{"compound": "HfN", "space_group": "Fm-3m", "system": "K in solid solution, chemical potentials bounded by the elemental phases or spontaneous vacancy formation, competing compounds not considered", "method": "RPBE on r2SCAN geometries", "remark": "the same calculation in r2SCAN missed its lab check", "equilibrium activation energy of diffusion by Hf vacancies, from its most stable site (Hf-rich) [eV]": 4.93, "equilibrium activation energy of diffusion by Hf vacancies, from its most stable site (N-rich) [eV]": 4.17}